First-principles data

| compound | space group | theory | volume per atom [Å³ per atom] |
|---|---|---|---|
| InAt3 | C2/m | r2SCAN+D3(BJ) | 43.0 |
| CaMgV4O10 | Amm2 | r2SCAN+D3(BJ) | 13.3 |
| FeSb2O6 | P42/mnm | PET-OMat-S (machine-learned potential) | 11.9 |
| MgNi2Pd2Ag4 | Immm | EAM (force field) | 15.9 |
| Ba2Zr3O8 | C2/m | r2SCAN+rVV10 | 16.5 |
| LiZnCl3 | C2/m | MACE-MPA-0+D3(BJ) (machine-learned potential) | 22.7 |
| SrZn2InGa | I4mm | DFT (PBEsol) | 21.5 |
| Mg5Se2S2Te | Cm | hybrid DFT (HSE06) | 20.3 |
| Ba2Ga3Al4Si | P-4m2 | SG4 | 21.7 |
| AgCu2 | I4/mmm | DFT (r2SCAN) | 13.5 |
| SrSbO2Cl | P21/m | hybrid DFT (HSE06) | 21.6 |
| Ti2V3C4 | C2/m | PET-OMAD-S (machine-learned potential) | 10.1 |
| LiSrBi | P4/nmm | DFT (r2SCAN) | 29.3 |
| Hf4CuGa | P4/mcc | PET-OMat-S (machine-learned potential) | 19.2 |
| Mo3N2 | R-3c | DFT (PBEsol) | 11.1 |
| ZnHg3Ge2Te8 | C2 | DFT (PBEsol) | 31.1 |
| Li2BeGe | F-43m | DFT (r2SCAN) | 12.2 |
| In2Se | Cmcm | DFT (r2SCAN) | 26.8 |
| La3Au2As4 | C2/m | DFT (PBEsol) | 23.9 |
| SrCoGe2 | R-3m | DFT (r2SCAN) | 20.1 |
| Rh5Pt2 | I4/mmm | SevenNet-0 (machine-learned potential) | 14.6 |
| AgBC4N4 | P-43m | DFT (LDA) | 18.0 |
| La4Ga3Tl | Pmm2 | PET-OMAD-S (machine-learned potential) | 28.0 |
| Co11Si5 | Pm-3m | DFT (LDA) | 10.1 |